First-principles data

Compound & Case & Method & Remark & Lower limit of log10 of the uptake rate on TiN(100) over that on SiO2 (150 °C) & Lower limit of log10 of the uptake rate on TiN(100) over that on SiO2 (250 °C) & Lower limit of log10 of the uptake rate on TiN(100) over that on SiO2 (350 °C) & Upper limit of log10 of the uptake rate on TiN(100) over that on SiO2 (150 °C) & Upper limit of log10 of the uptake rate on TiN(100) over that on SiO2 (250 °C) & Upper limit of log10 of the uptake rate on TiN(100) over that on SiO2 (350 °C) \\
\hline
bare TiN(100) versus amorphous SiO2 with 4.1 OH per nm² & initial uptake of Mo(C6H6)2 with no inhibitor, precursor at 10 Pa & transition-state theory on rev-vdW-DF2//r2SCAN+rVV10 (no better than guessing on published processes) & this method missed its lab check on sticking probabilities; first steps on ideal surfaces, not a film's selectivity; one patch of a glass that a learned potential made; the limits are for a further step that takes 1 s or no time; the slab has a lower form; this approach missed its lab check on selectivity; uptake on SiO2 may be too low & -4.5 & -3.5 & -2.9 & -1.1 & 1.8 & 3.8 \\